DFT results

With r²SCAN+rVV10//rev-vdW-DF2, we obtain for the reaction of adsorbed AlF with adsorbed H to form adsorbed Al and adsorbed HF on Ru(0001) (remark: the same calculation in rev-vdW-DF2 missed its lab check; only an estimate, as no saddle converged) an activation barrier from reactants adsorbed at infinite separation of 2.63 eV.

With HSE06//r²SCAN+rVV10, we obtain for the reaction HBr(g) → HBr(surface, split or whole) on HBr-modified α-Al$_2$O$_3$(0001) (10.2 molecules/nm² adsorbed on the bare surface) (1.37 nm² cell) (remark: not checked against measurements; a rebuilt layer, which a real surface needn't reach) a mean differential reaction energy over the range from zero to this coverage of -0.54 eV and an average reaction energy from 7.3 per nm² to this coverage of 1.32 eV.

Calculations on the step in which adsorbed SiH$_4$ and adsorbed F react to give adsorbed SiH$_3$ and adsorbed HF on Mo(111) with r²SCAN+rVV10//rev-vdW-DF2 (remark: not checked against measurements) yield an energy change of the surface reaction, each species adsorbed on its own of -0.49 eV.

With r²SCAN molecular dynamics, we obtain for one impact of a neutral 15 eV Ar atom on amorphous SiO2 with 1.4 free OH per nm² (incident along the normal, aimed at a point 0.1 Å from the middle of the widest gap between the top atoms, on a line that passes 0.78 Å from O 3.4 Å below the top and 1.48 Å from Si 3.7 Å below the top, slab at 0 K, depths below the host's highest atom, negative above it) (remark: the total energy wasn't well conserved; one trajectory, not a mean; a learned potential made the glass) a potential energy change at 1.3 fs of -0.03 eV, a potential energy change at 8.8 fs of 0.01 eV, a potential energy change at 16.3 fs of 0.31 eV, a potential energy change at 23.8 fs of 1.70 eV, a potential energy change at 32.8 fs of 5.35 eV and a potential energy change at 46.3 fs of 7.62 eV.

Calculations on substitutional tin next to substitutional sulfur in diamond cubic silicon (net spin 1 μB at charge +1 and 0 μB at charge 0) with r2SCAN meta-GGA (remark: such values missed their lab check) yield an emission linewidth at 0 K for electron capture by the +1 charge state of 0.05 eV and a 0 K emission peak width (FWHM) for capture of a VBM hole by the 0 charge state of 0.05 eV.

Calculations on Ir$_3$Mo (space group P6$_3$/mmc, hexagonal) with r2SCAN meta-GGA (remark: not checked against measurements) yield a specific Sharvin conductance, (0001) plane of 0.775 ×10¹⁵ S/m², a specific Sharvin conductance, (10$\bar{1}$0) plane of 0.764 ×10¹⁵ S/m², a specific Sharvin conductance, (11$\bar{2}$0) plane of 0.759 ×10¹⁵ S/m², a specific Sharvin conductance, (10$\bar{1}$1) plane of 0.859 ×10¹⁵ S/m² and an orientation-averaged ballistic conductance per unit area of 0.818 ×10¹⁵ S/m².

Calculations on Al(CH3CH(CH3)O)(CH3)2 adsorbed on Al-terminated γ-TiAl(110) with rev-vdW-DF2 (remark: this method missed its lab check on binding energies) yield a ΔG$_{ads}$ (harmonic approximation, 200 °C, 10 Pa) of -0.36 eV, a ΔG$_{ads}$ (harmonic approximation, 300 °C, 10 Pa) of -0.05 eV and a ΔG$_{ads}$ (harmonic approximation, 400 °C, 10 Pa) of 0.26 eV.

With r²SCAN+rVV10, we obtain for a single Au adatom on bare β-Si3N4(0001) (remark: the surface is metastable, as it has a lower form) a d$_{TS}$(ad–N), shortest, lowest-barrier hop of 2.14 Å, an elevation above the unadsorbed surface's outermost atom at the activated state of the easiest hop of 1.44 Å, a q$_{Bader}$(TS), lowest-barrier hop of -0.07 e and a magnitude of the adatom's Hirshfeld magnetic moment (spin only) at the easiest hop's transition state of 0.69 μ_B.